Simulation summary

HSEsol gives AlCu₂BS₄ (I4̄, tetragonal) a net spin moment of 0.00 μ_B/atom.
HSE06+D3 gives CdSe (cadmium selenide) (P6₂22, hexagonal) a net spin moment of 0.00 μ_B/atom.
r2SCAN predicts that IrCa₂O₃ (Immm, orthorhombic) (remark: the magnetic order is undecided) has a net spin moment of 0.09 μ_B/atom.
r2SCANh predicts that GaLaTe₂ (R3̄m, rhombohedral) has a net spin moment of 0.00 μ_B/atom.
r2SCAN gives AlIr₄Ta₃ (P4/mmm, tetragonal) a net spin moment of 0.00 μ_B/atom.
HSE06 predicts that CuSeCN (copper(I) selenocyanate) (R3m, rhombohedral) has a net spin moment of 0.00 μ_B/atom.
PBEsol gives ordered SiTe₀.₅Se₀.₅ (Pm, monoclinic) a net spin moment of 0.00 μ_B/atom.
r2SCAN predicts that CuLuS₂ (P6₃/mmc, hexagonal) has a net spin moment of 0.00 μ_B/atom.
r2SCAN+rVV10 gives zircon-type ScPO4 (I41/amd) a net spin moment of 0.00 μ_B/atom.
r2SCAN gives Sc₂Y (R3̄m, rhombohedral) a net spin moment of 0.00 μ_B/atom.
r2SCAN gives AlCuSeS (I2₁2₁2₁, orthorhombic) a net spin moment of 0.00 μ_B/atom.
r2SCAN+U predicts that MnSb₄O₁₂ (P2, monoclinic) (remark: the magnetic order is undecided) has a net spin moment of 0.18 μ_B/atom.
r2SCAN predicts that xifengite (Fe₅Si₃) has a net spin moment of 0.00 μ_B/atom. As measured, it has a saturation moment per atom of 0.606 μB (D8_8 (Mn5Si3 type), 0 K).
r2SCAN gives Cu₂Ac₃Ge₄ (C2/m, monoclinic) a net spin moment of 0.00 μ_B/atom.
r2SCAN predicts that ScCuSe₂ (R3m, rhombohedral) has a net spin moment of 0.00 μ_B/atom.
PBEsol predicts that chalcopyrite ZnGeSb2 (I-42d) has a net spin moment of 0.00 μ_B/atom.